Simulation summary

[HSE06+D3] C2H6N10S2 (space group P-1), -0.5% biaxial strain in the (001) plane: first-shell C bond distance (max.) = 1.445 angstrom, lattice strain perpendicular to the (001) planes = 0.232 %
[hybrid DFT (HSE06)] Al₄CO₄ (space group Cmc2₁), uniaxial [100] strain of -0.5%: first-shell C bond distance (max.) = 1.953 angstrom, strain averaged over the two transverse directions = 0.177 %
[hybrid DFT (HSE06)] Si₃GeC₄ (space group Amm2): first-shell C bond distance (max.) = 1.990 angstrom
[r2SCAN+D3(BJ)] C₅H₈F₄N₂O (space group C2/c), at a pressure of 0.5 GPa: first-shell C bond distance (max.) = 1.543 angstrom, change in cell volume = -3.432 %
[r2SCAN+D3(BJ)] C34H20F4O2 (space group P-1): first-shell C bond distance (max.) = 1.457 angstrom
[DFT (r2SCAN)] Ti₂V₂C₃ (space group C2/m), (001)-plane biaxial strain: -2.25%: first-shell C bond distance (max.) = 2.142 angstrom, lattice strain perpendicular to the (001) planes = 1.261 %
[r2SCAN+D3(BJ)] C₉H₈BrNO (space group P-1), at a pressure of 4 GPa: first-shell C bond distance (max.) = 1.495 angstrom, change in cell volume = -15.32 %
[HSE06+D3] C₄H₅BrN₂O (space group P-1), (001)-plane biaxial strain: -2%: first-shell C bond distance (max.) = 1.471 angstrom
[rVV10] C₁₀H₁₆N₂O₈Pd (space group P1), at a pressure of 0.5 GPa: first-shell C bond distance (max.) = 1.502 angstrom, change in cell volume = -2.154 %
[r2SCAN+D3(BJ)] C₁₈H₁₂N₆NiS₄ (space group P-1), at a pressure of 2 GPa: first-shell C bond distance (max.) = 1.402 angstrom, change in cell volume = -9.043 %
[HSE06+D3] C₆H₆N₂O₄S (space group Cc), at a pressure of 3 GPa: first-shell C bond distance (max.) = 1.443 angstrom, change in cell volume = -11.71 %
[r2SCAN+D3(BJ)] C₁₄H₁₀N₄O₄ (space group P-1): first-shell C bond distance (max.) = 1.425 angstrom